Calculated properties

At the hybrid DFT (HSE06) level, the SnInSb(11-20) surface in P3m1, trigonal (10.7 Å film) (remark: doubtful: it includes the strain energy of another functional's geometry) shows a specific surface energy of 0.38 J m-2.
According to DFT (r2SCAN), the ZnLa2Mg(110) surface in P4/mmm, tetragonal (10.7 Å film) has a specific surface energy of 0.82 J m-2.
According to r²SCAN+rVV10, the CuCo2Ti2(100) surface in P4/mbm, tetragonal (6.7 Å film) has a specific surface energy of 2.65 J m-2.
At the PET-OMat-S (machine-learned potential) level, the Sn2Au2PdSb2(110) surface in C2/m, monoclinic (3.9 Å film) shows a specific surface energy of 0.54 J m-2.
According to DFT (r2SCAN), the In8Au(100) surface in I4/mmm, tetragonal (19.6 Å film) (remark: doubtful: the cells may differ in a second way, such as a distortion that only some of them made, so their differences needn't come from the stated change) has a specific surface energy of 0.36 J m-2.
According to hybrid DFT (HSE06), the Sn6Rh4Ba(001) surface in I-42m, tetragonal (14.4 Å film) (remark: doubtful: it includes the strain energy of another functional's geometry) has a specific surface energy of 1.00 J m-2.
According to r²SCAN+D3(BJ), the Ta2Zr(10-10) surface in P63/mmc, hexagonal (9.6 Å film) has a specific surface energy of 2.46 J m-2.
According to MACE-MPA-0 (machine-learned potential), the Cu4Ag(001) surface in C2/m, monoclinic (8.2 Å film) has a specific surface energy of 1.42 J m-2.
At the DFT-PBEsol level, the Pt5Co3(110) surface in P4/mmm, tetragonal (5.7 Å film) shows a specific surface energy of 2.56 J m-2.
At the DFT (r2SCAN) level, the C40 VSi2(11-20) surface (5.3 Å film) shows a specific surface energy of 2.31 J m-2.
At the DFT (LDA) level, the Cu3Ge(311) surface in Pm-3m, cubic (5.5 Å film) (remark: doubtful: it includes the strain energy of another functional's geometry) shows a specific surface energy of 1.50 J m-2.
According to WC, the Y3Se2S2(001) surface in C2/m, monoclinic (6.8 Å film) (remark: doubtful: it includes the strain energy of another functional's geometry) has a specific surface energy of 0.54 J m-2.
At the hybrid DFT (HSE06) level, the orthorhombic IrSi(010) surface (4.9 Å film) (remark: doubtful: it includes the strain energy of another functional's geometry) shows a specific surface energy of 2.19 J m-2.
According to DFT (r2SCAN), the CdAg2SiSe2Te2(110) surface in Fmm2, orthorhombic (9.1 Å film) has a specific surface energy of 0.40 J m-2.
According to DFT-PBEsol, the BeCs2O2(010) surface in C2/m, monoclinic (11.7 Å film) has a specific surface energy of 0.15 J m-2.
According to SevenNet-l3i5 (machine-learned potential), the Zn2MgS3(010) surface in Imm2, orthorhombic (17.4 Å film) has a specific surface energy of 0.43 J m-2.
According to SCAN+rVV10, the TaZn2N3(100) surface in Cmc21, orthorhombic (14.6 Å film) (remark: doubtful: it includes the strain energy of another functional's geometry) has a specific surface energy of 1.29 J m-2.
At the DFT (r2SCAN) level, the ZnNi2Mn(100) surface in I4/mmm, tetragonal (5.6 Å film) (remark: doubtful: it includes the strain energy of another functional's geometry) shows a specific surface energy of 1.95 J m-2.
At the r²SCAN+SOC level, the Mo3V2Ta3(010) surface in Immm, orthorhombic (9.0 Å film) (remark: doubtful: it includes the strain energy of another functional's geometry) shows a specific surface energy of 2.79 J m-2.
At the DFT (r2SCAN) level, the (010) surface of Y7Pd2Se2 in Imm2 (22.7 Å film) shows a specific surface energy of 1.42 J m-2.
At the HISS level, the Sn3GaSc2(001) surface in I41/amd, tetragonal (22.6 Å film) (remark: doubtful: it includes the strain energy of another functional's geometry) shows a specific surface energy of 0.96 J m-2.
At the hybrid DFT (HSE06) level, the tetragonal AlNaH4(101) surface (4.5 Å film) shows a specific surface energy of 0.13 J m-2.
At the r²SCAN+rVV10 level, the GaInB2As4(010) surface in P1, triclinic (7.4 Å film) (remark: doubtful: it includes the strain energy of another functional's geometry) shows a specific surface energy of 0.73 J m-2.
According to r²SCAN+SOC, the Al5Rh4Ti(110) surface in P4/mmm, tetragonal (6.3 Å film) (remark: doubtful: it includes the strain energy of another functional's geometry) has a specific surface energy of 2.01 J m-2.